formula, space group, system, functional, result
KSrBi, F-43m, -, LDA, atomic volume 41.5 Å3/atom
MgSe, P4_2/mnm, "+3.38% shear, axes [001] and [110]", r²SCAN, average nearest-neighbour interatomic distance 2.549 Å; min. Mg–1NN distance 2.546 Å; longest Mg–neighbour distance in the first coordination sphere 2.590 Å
Mn2NiSi, P4/mmm, -, GGA-PBEsol, lowest optical-branch frequency at the BZ center (negative for an imaginary mode) 169.6 cm⁻¹
InAl3SbAs3, P3m1, +3% biaxial strain in the (10-10) plane, HSE, lowest optical-branch frequency at the BZ center (negative for an imaginary mode) 43.65 cm⁻¹